Computed values

InCu3O2 (R-3m), +1.6% biaxial strain in the (0001) plane by PBEsol -> atomic volume 16 Å³/atom
Na2CuF4 (P21/c), +3% uniaxial strain along [010], other dimensions held by SevenNet-l3i5 (machine-learned potential) -> strain energy 2.234 meV/atom, uniaxial stress σ (positive in tension) 1.833 GPa
Ga3AlO6 (gallium aluminum oxide) (Cm, monoclinic) by PBE -> atomic volume 11 Å³/atom
Cd2Zn2S3Se (P3m1, trigonal) by r2SCAN+rVV10 -> formation energy from the elements -0.9 eV/atom
Ga2AlPAs2 (Imm2) by PET-OMat-S (machine-learned potential) -> Debye temperature (elastic) 364.2 K
W4GeSi7 (Pm, monoclinic), (001) plane strained biaxially by -0.8% by PBE -> average DOS within approximately ±0.4 eV of the Fermi level 0.148 states/eV per atom, strain energy 3.053 meV/atom, average in-plane stress (σxx + σyy)/2 (tensile > 0) -4.352 GPa
Sn2GeSi3N8 (Pm, monoclinic), (001) plane strained biaxially by +1% by PBEsol -> electron effective mass 0.32 m0
Ga2PSb (P3m1, trigonal), cell parameters taken from Ga2AsSb by PBE (remark: without LO-TO splitting) -> highest phonon wavenumber at q = 0 (without LO–TO splitting) 302 cm-1